Computed values

YWN3 (Pm) by rev-vdW-DF2 → directional harmonic mean hole mass ⟨1/m$_{h}$*⟩⁻¹ 0.453 m₀
CsRbHCl (R3m) by PET-OMat-S (machine-learned potential) → ΔH$_{f}$ -1.13 eV per atom
CrTiWN3 (P3m1) by r²SCAN → a-axis lattice constant 2.817 angstrom, c 8.140 angstrom, ρ$_{calc}$ 9.666 g/cm^3, ⟨d$_{NN}$⟩ 2.088 angstrom
Pd$_{2}$ZrMg (I4/mmm) by r²SCAN → a-axis lattice constant 4.608 angstrom, c 6.521 angstrom, ρ$_{calc}$ 7.875 g/cm^3, ⟨d$_{NN}$⟩ 2.822 angstrom, average distance d$_{avg}$ from Zr to the 8 nearest atoms 2.822 angstrom
InMg (P4/mmm) by SevenNet-0 (machine-learned potential) → ΔH$_{f}$ -0.08 eV per atom
CuSrBaO$_{2}$Se (I4/mmm), (001) biaxial strain, ε = +1% by r²SCAN → mean density of states in a window of roughly ±0.4 eV centred on E$_{F}$ 0.345 states/eV per atom, strain energy 2.470 meV per atom, average in-plane stress (tensile positive) 1.955 GPa
NiMgP (P4/nmm) by r²SCAN → ΔH$_{f}$ -0.64 eV per atom
AlLaS$_{2}$ (P2$_{1}$/m) by r²SCAN → electron effective mass m* 0.45 m₀